r2SCAN meta-GGA predicts that Pd2Pt4Au (space group C2/m, monoclinic) has a shear modulus of 49.5 GPa, a Young's modulus of 138 GPa, a Poisson ratio of 0.40, a density of 18.3 g/cm³, a hydrostatic bulk modulus of 227 GPa and a universal anisotropy index of 0.69.

r²SCAN+rVV10 gives PbY5Te4 (space group I4/m, tetragonal) an energy of formation of -1.4 eV/atom.

r2SCAN meta-GGA gives Y5Ir2Zn (space group I4/mcm, tetragonal) a volume of 25 Å³/atom.

r2SCAN meta-GGA predicts that HfTaMo2 (space group P4/mmm, tetragonal) has an interband ε2 (0.5 eV) of 68, an interband ε2 (0.75 eV) of 40, an interband ε2 (1 eV) of 28, an interband ε2 (1.25 eV) of 28, an interband ε2 (1.5 eV) of 15 and an interband ε2 (2 eV) of 11.

r2SCAN meta-GGA predicts that Ca2Ag4Zn3In (space group P-4m2, tetragonal) has an energy of formation of -0.2 eV/atom.

r²SCAN+rVV10 gives Cs3Y2US6 (space group C2/m, monoclinic) a sizes of spin moments (with spin-orbit coupling, U) of 2.43 μB and a net spin moment (with spin-orbit coupling) of 2.86 μB per formula unit.

r2SCAN meta-GGA gives Sr3PdPt8 (space group R-3m, rhombohedral) a states at the Fermi level of 0.60 per eV per atom.

r2SCAN meta-GGA gives SrCu6Al (space group Immm) a permittivity at 633 nm (ε1) of -13 and a permittivity at 633 nm (ε2) of 9.6.

HSE06 hybrid DFT gives Ag2MnSbS4 (space group Pmn21, orthorhombic) a calculated band gap of 0.0 eV.

r2SCAN meta-GGA predicts that PdAu3In (space group Cmcm, orthorhombic) has a resistivity times mean free path along worst axis of 17.0 ×10⁻¹⁶ Ω m².

r²SCAN+rVV10 gives C13H13ClO5 (space group C2) an electrons per atom (filled shells, Cl 3p) of 5.2 and a band centre from the valence band top (filled shells, Cl 3p) of -2.88 eV.

r2SCAN meta-GGA gives Li3Tl2RhO6 (space group C2/m, monoclinic) a mean Bader charge (Li) of 0.91 e, a mean Bader charge (Tl) of 1.42 e, a mean Bader charge (Rh) of 1.38 e and a mean Bader charge (O) of -1.16 e.